First-principles data

| Formula | System | Theory | Remark | Transition-state C–H bond length for the bond being broken [Å] | Imaginary frequency of the transition state (magnitude, rigid slab) [cm-1] | net QTAIM charge on the adsorbate in the transition state [e] | ZPE correction to the forward barrier [eV] |
|---|---|---|---|---|---|---|---|
| reaction Ru(dmbd)(CO)3* → Ru(CH3C(CH)C(CH2)CH3)(CO)3* + H* on Ru(10-15) | dmbd: 2,3-dimethylbutadiene | rev-vdW-DF2 | it probably has a faster way to split | 1.59 | 846 | -1.53 | -0.20 |
| the reaction Mo((CH3)3CN)2(N(CH3)2)2* → Mo((CH3)3CN)2(CH3NCH2)(N(CH3)2)* + H* on Mo(110) precovered with 9.1 O per nm² | 1.75 nm² cell | rev-vdW-DF2 | the barrier may be too high, as the path starts above the reactants' lowest state; the layer rearranges into a higher form than its reference, and a lower one may exist | 1.41 | 719 | -1.15 | -0.14 |
| the reaction cyclo[CH2CHCHCHCHCH]* → C6H6* + H* on Rh(111) | - | rev-vdW-DF2 | - | 1.51 | 865 | -0.09 | -0.13 |
| reaction Ir(acac)(CO)2* → Ir(CH3C(O)CC(CH3)O)(CO)2* + H* on Ir(111) precovered with 5.6 CO per nm² | 1.61 nm² cell, acac: acetylacetonate | rev-vdW-DF2 | - | 1.45 | 653 | -0.11 | -0.21 |